* FeCuGa2 (space group P4/mmm, #123), under uniaxial strain of +2.4% in the [001] direction, other dimensions fixed: LDA (remark: doubtful: it relaxed to a cell whose proportions differ from the given one's by over 8%) orbital moment m_orb of the most strongly magnetic element 0.053 Bohr magnetons, total energy per atom referenced to zero strain 3.959 meV/atom, applied uniaxial stress (σ > 0 for tension) 2.647 GPa
* FeIr2Rh (space group I-4m2): LDA orbital moment m_orb of the most strongly magnetic element 0.110 Bohr magnetons
* Mn2CoZnC (space group P4/mmm, #123): PBEsol (remark: doubtful) orbital moment m_orb of the most strongly magnetic element 0.067 Bohr magnetons
* D03 Fe3Al, +1% biaxial strain parallel to (111): r2SCAN (remark: doubtful) orbital moment m_orb of the most strongly magnetic element 0.049 Bohr magnetons, total energy per atom referenced to zero strain 1.476 meV/atom, mean in-plane normal stress in the tension-positive convention 2.354 GPa
* MgNi5 (space group Cmmm, #65): r2SCAN (remark: doubtful) orbital moment m_orb of the most strongly magnetic element 0.043 Bohr magnetons
* CoAg (space group R-3m, #166), +0.8% biaxial strain parallel to (0001): LDA orbital moment m_orb of the most strongly magnetic element 0.091 Bohr magnetons, total energy per atom referenced to zero strain 1.861 meV/atom, mean in-plane normal stress in the tension-positive convention 2.702 GPa
* FeNi2Ag (space group P4/mmm, #123): PBEsol orbital moment m_orb of the most strongly magnetic element 0.056 Bohr magnetons
* Cs2LiMnH6 (space group P-3m1, #164): PBEsol (remark: doubtful: the smearing may have much effect on the result) orbital moment m_orb of the most strongly magnetic element -0.009 Bohr magnetons
* MnPd2Al (space group I4/mmm, #139), at the lattice parameters of MnPd2Ga: PBEsol orbital moment m_orb of the most strongly magnetic element 0.026 Bohr magnetons
* Mn3Si (space group Fm-3m, #225): PBEsol (remark: doubtful) orbital moment m_orb of the most strongly magnetic element 0.011 Bohr magnetons
* WRuCoAl (space group Pmmm, #47): BEEF-vdW orbital moment m_orb of the most strongly magnetic element 0.115 Bohr magnetons
* Mn3Sn (space group P63/mmc): r2SCAN (remark: doubtful) orbital moment m_orb of the most strongly magnetic element 0.005 Bohr magnetons